{"formula": "(0001) surface of α-quartz (SiO₂) with 9.7 geminal silanol groups per nm²", "case": "C atom (in C11H25HfN3; bonded to 3 H and N; 3.0 Å above the adsorbate-free surface's top heavy atom; one of 5 alike) of reacted HfCp(NMe2)3 (turned into C11H25HfN3 (with H2 from the slab, on O)), θ = 0.70 nm⁻²", "xc": "HSE06 ΔSCF on r2SCAN+rVV10 geometries", "remark": "its lab check passed, but had no case like this; other products may be lower", "C 1s BE (vs. E_vac of the adsorbate-free surface, one-point calibration to experiment) [eV]": 291.88}